{"formula": "CdHg₂Se₅Zn₂", "sg": "R3m, #160", "xc": "DFT-HSE06", "theoretical smallest direct gap [eV]": 0.760}
{"formula": "InLuO₇Si₂", "sg": "C2, #5", "xc": "sX-LDA", "theoretical smallest direct gap [eV]": 5.176}
{"formula": "AgSbSr₂", "sg": "R-3m, #166", "xc": "DFT-HSE06", "theoretical smallest direct gap [eV]": 0.349}
{"formula": "GeO₈Si₂Ti", "sg": "Immm, #71", "case": "biaxially strained by +0.8% in the (001) plane", "xc": "DFT-HSE06", "theoretical smallest direct gap [eV]": 3.497}
{"formula": "OSb₂Se₂", "sg": "C2/m, #12", "xc": "r²SCAN+D4", "theoretical smallest direct gap [eV]": 1.160}
{"formula": "Cd4HgS3Te2", "sg": "R3m", "case": "+2.25% shear strain between [11-20] and [1-100]", "xc": "DFT-HSE06", "theoretical smallest direct gap [eV]": 0.289, "energy relative to the unstrained cell [meV/atom]": 1.022, "shear stress [GPa]": 0.472}
{"formula": "NaLaIn2Cl6", "sg": "R3", "xc": "DFT-r2SCAN", "remark": "doubtful: two programs disagree under PBEsol", "theoretical smallest direct gap [eV]": 3.886}
{"formula": "PbMgSSe", "sg": "P-4m2", "xc": "evGW0@r²SCAN", "theoretical smallest direct gap [eV]": 1.796}